Simulation summary

zincblende GaAs, arsenic-on-gallium antisite, charge +1, spin 1/2, about Td symmetry, nucleus: As with 3 Ga at 2.47 to 2.48 Å and 1 As at 2.54 Å, with the most spin, mean of 4 alike | PBEsol on HSE06 geometries | quadrupole coupling eQVzz/h of ⁷⁵As 117 MHz | net spin on the atom (in its Voronoi cell) 0.136 electrons